## amorphous SiO2 with 4.1 OH/nm², reaction O-H* + RuO4 → O-RuO3(OH)* at a full inhibitor layer of HCOOH (bound by HCOOH + OH* → CHO2* + H2O; 4.1 per nm²), less one molecule per cell,, 1.45 nm² cell
r2SCAN+rVV10 results
remark: not checked against measurements; one patch of a glass that a learned potential made; the slab has a lower form
E_TS − E(separated reactants): 0.95 eV
E_a from the adsorbed state: 1.67 eV
increase in TS energy caused by the inhibitor, relative to the uninhibited surface, each at its best site: 0.31 eV
ΔE_rxn (separated reactants → adsorbed products): 0.77 eV